the gas-phase ligand exchange Co(tmeda)Cl2 + Al(CH3)3 → Co(tmeda)(CH3)Cl + Al(CH3)2Cl, tmeda: tetramethylethylenediamine by ωB97X-D3(BJ) → interatomic distance R(Co-C) of the newly created bond in the first product 2.00 Å, Mayer bond order between the newly bonded Co and C atoms in the first product 0.98, Hirshfeld partial charge on the Co atom of the first product 0.24 e, length of the new aluminum–chlorine bond in the second reaction product 2.11 Å, Mayer bond order of the new Al-Cl bond in the second product 1.14, Al Hirshfeld charge (product 2) 0.58 e
gas-phase reaction CoCp2 + SiF(OSiH3)3 → CoCpF + Si(OSiH3)3(cyclo[CHCHCHCHCH]), second reactant: a molecular model of a fluoride; surface modeled: silica by ωB97X-D3(BJ) → reacting Co-C bond length in reactant 1 2.08 Å, BO_Mayer(Co–C) of the reacting bond in reactant 1 2.18, Hirshfeld atomic charge on cobalt in reactant 1 0.12 e, Si–F bond length (reacting bond, second reactant) 1.58 Å, Mayer bond order of the reacting Si-F bond in the second reactant 1.22, Hirshfeld atomic charge of Si at the reaction center in reactant 2 0.63 e
gaseous Co(CO)(NO)(py)⁺, doublet, cation of: carbonyl(nitrosyl)(pyridine)cobalt by ωB97X-D3(BJ) → r(Co-C) (center to ligand) 1.923 Å, shortest Co–N bond length (central atom to ligand) 1.851 Å, maximum centre-to-ligand Co–N distance 1.992 Å, smallest ∠(C–Co–N) 102 deg, largest carbon–cobalt–nitrogen bond angle 150 deg, N–Co–N angle 108 deg